First-principles data

Compound	Symmetry	Case	Functional	Computed bandgap [eV]	expt.
AuBi	Fm-3m	(110) surface, 6.2 Å film	HISS+SOC	0.00	-
ZrAg4	Immm	(001) surface, 14.5 Å film	DFT-HSE06	0.00	-
CsSnF2Br	Cm	-	DFT-PBEsol	2.91	-
ScZr8	P6/mmm	(10-10) facet, thickness t = 22.3 Å	r2SCAN+SOC	0.00	-
TiZr2TaSe8	C2/m	-	MS-B86bl	0.00	-
PtAg3	I4/mmm	(100) facet, thickness t = 8.1 Å	HSE12s+SOC	0.00	-
Zr3NbC2N2	P-6m2	-	DFT-HSE06	0.00	-
half-Heusler HfPtPb	-	(110) facet, thickness t = 9.1 Å	TASK	0.00	-
FeCoTe4	P2/m	sheet, 2 layers	HSE12	0.00	-
MgZrNi2	-	(010)-cut slab, ~10 Å thick, indexed on the ordered crystal's axes, outermost Mg replaced by In	DFT-HSE06	0.00	-
U3Ru2RhSn3	P-6	-	OFR2	0.00	-
TiF	R-3m	sheet, 2 layers	HISS	0.00	-
YSi2	-	(10-11)-cut slab, thickness ~8 Å, Sn replacing the outermost Si atoms	rev-vdW-DF2	0.00	-
RhAl6Ge2	P-62m	(10-10) surface, 5.8 Å film	DFT-HSE06	0.00	-
Ce2Pt2In	P4/mbm	-	DFT-HSE06	0.00	-
IrCoCuAl	F-43m	(110) surface, 6.2 Å film	optPBE-vdW	0.00	-
MgZrRuRh	F-43m	(110) facet, thickness t = 6.7 Å	DFT-HSE06	0.00	-
Ti2Pd5	C2/c	(001) facet, thickness t = 10.6 Å	DFT-HSE06	0.00	-
BaCrO4	Cmcm	(001) facet, thickness t = 11.9 Å	DFT-HSE06	4.01	bulk BaCrO4 (Pnma): band gap = 2.63 eV
CdZn2S2Te	P3m1	(11-20) facet, thickness t = 10.2 Å	DFT-HSE06	2.21	-
YAlSi	P-62m	(10-10) facet, thickness t = 12.1 Å	DFT-HSE06	0.00	-
Pt2B	Fddd	(010) facet, thickness t = 10.7 Å	DFT-PBEsol	0.00	-
YInGaN3	-	(100)-cut slab, ~11 Å thick, indexed on the ordered crystal's axes, outermost N replaced by P	DFT-HSE06	0.55	-
RhAsP	P2_1/c	(001) facet, thickness t = 11.0 Å	HSEsol	0.00	-